Simulation summary

shorted metal-ferroelectric-metal structure of Pca2_1 Hf0.5Zr0.5O2(001) with W(110) as top and bottom electrodes, 8-cation-layer monodomain film, cation-ordered, biaxially strained by +1%, sharp interfaces, bcc W electrodes strained to the film lattice, P referenced to cubic fluorite by r²SCAN+rVV10 (remark: this method missed its lab check; includes any change in the interface's bonding) -> change in electron Schottky barrier height on polarization reversal (P away from minus toward the electrode) -0.53 eV, effective charge-screening length l_eff -0.041 Å
FE Hf0.5Zr0.5O2(001) (Pca2_1) between Si-terminated CoSi2(001) plates with no voltage across them, 8 cation planes thick, ordered alloy, fluorite-type CoSi2 strained to fit the film, abrupt single-domain model, polarization counted from cubic fluorite, with 1/2 H added for each outermost cation at its top interface, at the top electrode by LDA on r²SCAN+rVV10 geometries (remark: the same calculation in r2SCAN+rVV10 missed its lab check; the electrode is strained by up to 5.1%; includes any change in the interface's bonding) -> change in electron Schottky barrier height on polarization reversal (P away from minus toward the electrode) 0.26 eV
ferroelectric o-phase (Pca21) Hf0.5Zr0.5O2 (001) layer between two grounded Ti-terminated TiN (111) contacts, 8 cation planes thick, ordered alloy, rock-salt TiN strained to fit the film, abrupt single-domain model, polarization counted from cubic fluorite, with Al in place of the metal of the electrode's first plane at its top interface, at the bottom electrode by r²SCAN+rVV10 (remark: this method missed its lab check; electrons in the film probably pin an interface's barrier; includes any change in the interface's bonding) -> change in electron Schottky barrier height on polarization reversal (P away from minus toward the electrode) 0.61 eV
shorted metal-ferroelectric-metal structure of Pca2_1 Hf0.5Zr0.5O2(001) with Mo(110) as top and bottom electrodes, 8-cation-layer monodomain film, cation-ordered, biaxially strained by +1%, sharp interfaces, bcc Mo electrodes strained to the film lattice, P referenced to cubic fluorite by r²SCAN+rVV10 (remark: this method missed its lab check; includes any change in the interface's bonding) -> change in electron Schottky barrier height on polarization reversal (P away from minus toward the electrode) 0.21 eV, effective charge-screening length l_eff 0.020 Å
(001)-oriented polar orthorhombic Hf0.5Zr0.5O2 film (space group Pca2_1) between two short-circuited RuAl(110) electrodes, 8 cation planes thick, ordered alloy, CsCl-type RuAl strained to fit the film, abrupt single-domain model, polarization counted from cubic fluorite, with 1/2 O removed for each outermost cation at its top interface, at the bottom electrode by PBEsol with a finer k-mesh on r²SCAN+rVV10 geometries (remark: the same calculation in r2SCAN+rVV10 missed its lab check; includes any change in the interface's bonding) -> change in electron Schottky barrier height on polarization reversal (P away from minus toward the electrode) -0.13 eV
a shorted capacitor of polar (Pca21) ZrO2 (111) between Ru(0001) electrodes, 6 cation planes thick, hcp Ru strained to fit the film, abrupt single-domain model, polarization counted from cubic fluorite, with 1/2 N added for each outermost cation at its top interface, at the bottom electrode by PBEsol on r²SCAN+rVV10 geometries (remark: the same calculation in r2SCAN+rVV10 missed its lab check; includes any change in the interface's bonding) -> change in electron Schottky barrier height on polarization reversal (P away from minus toward the electrode) -0.17 eV
a shorted capacitor of wurtzite Al0.67Sc0.33N (0001) between Pt(111) electrodes, 8 cation planes thick, ordered alloy with zigzag chains of the rarer cation, fcc Pt strained to fit the film, abrupt single-domain model, with Al in place of the metal of the electrode's first plane at its top interface, at the bottom electrode by PBEsol with a finer k-mesh on r²SCAN+rVV10 geometries (remark: the same calculation in r2SCAN+rVV10 missed its lab check; an electrode reconstructed; includes any change in the interface's bonding) -> change in electron Schottky barrier height on polarization reversal (P away from minus toward the electrode) -0.37 eV
FE Hf0.5Zr0.5O2(111) (Pca2_1) between (111)-oriented iridium plates with no voltage across them, 6 cation planes thick, ordered alloy, fcc Ir strained to fit the film, abrupt single-domain model, polarization counted from cubic fluorite, with 1/2 O removed and 1/2 N added for each outermost cation at its top interface, at the bottom electrode by RPBE on r²SCAN+rVV10 geometries (remark: the same calculation in r2SCAN+rVV10 missed its lab check; includes any change in the interface's bonding) -> change in electron Schottky barrier height on polarization reversal (P away from minus toward the electrode) -0.18 eV
shorted capacitor of tetragonal (P4mm) PbTiO3 (001) between Ru(0001) electrodes, 11 cation planes thick, ending in TiO2, hcp Ru strained to fit the film, abrupt single-domain model by r²SCAN+rVV10 (remark: this method missed its lab check; a band edge is near the Fermi level in r2SCAN+rVV10, so carriers may spill into the film; electrons in the film probably pin an interface's barrier; includes any change in the interface's bonding) -> change in electron Schottky barrier height on polarization reversal (P away from minus toward the electrode) 0.18 eV
wurtzite Al0.86B0.14N(0001) film sandwiched between two Mo(111) electrodes under short-circuit boundary conditions, 8 cation layers, cation-ordered alloy with the minority species in zigzag chains, body-centered cubic Mo strained into lattice match with the film, sharp-interface monodomain model by PBEsol on r²SCAN+rVV10 geometries (remark: the same calculation in r2SCAN+rVV10 missed its lab check; includes any change in the interface's bonding) -> change in electron Schottky barrier height on polarization reversal (P away from minus toward the electrode) 0.70 eV
shorted PbZr0.5Ti0.5O3-based FeCAP (P4mm phase, (001) orientation) with V(001) electrodes, 16 cation planes thick, ending in (Zr,Ti)O2 below and PbO above, ordered alloy, bcc V strained to fit the film, single domain, at the top electrode by RPBE on r²SCAN+rVV10 geometries (remark: the same calculation in r2SCAN+rVV10 missed its lab check; the electrode is strained by up to 5.3%; a band edge is near the Fermi level in r2SCAN+rVV10, so carriers may spill into the film; an interface reacted; carriers spilled into the film in r2SCAN+rVV10, so barriers and fields reflect a pinned band edge, not the interface; includes any change in the interface's bonding) -> change in electron Schottky barrier height on polarization reversal (P away from minus toward the electrode) 0.56 eV
wurtzite Al0.67Sc0.33N(0001) film sandwiched between two Mo(110) electrodes under short-circuit boundary conditions, 8 cation planes thick, ordered alloy with zigzag chains of the rarer cation, bcc Mo strained to fit the film, abrupt single-domain model, with Ta in place of the metal of the electrode's first plane at its top interface, at the bottom electrode by PBEsol with a finer k-mesh on r²SCAN+rVV10 geometries (remark: the same calculation in r2SCAN+rVV10 missed its lab check; includes any change in the interface's bonding) -> change in electron Schottky barrier height on polarization reversal (P away from minus toward the electrode) -0.38 eV